Computed values

formula  symmetry  method  result
AgIn5Ga4  No. 123  r2SCAN  states at the Fermi level per eV per atom of its element (Ag 4d) 0.050; states at the Fermi level per eV per atom of its element (In 5s) 0.14; states at the Fermi level per eV per atom of its element (In 5p) 0.30; states at the Fermi level per eV per atom of its element (Ga 4s) 0.14; states at the Fermi level per eV per atom of its element (Ga 4p) 0.30
YMgSi3  No. 63  r2SCAN  nearest neighbours (Si–Si) 2.33 Å; nearest neighbours (Mg–Si) 2.73 Å; nearest neighbours (Y–Si) 3.00 Å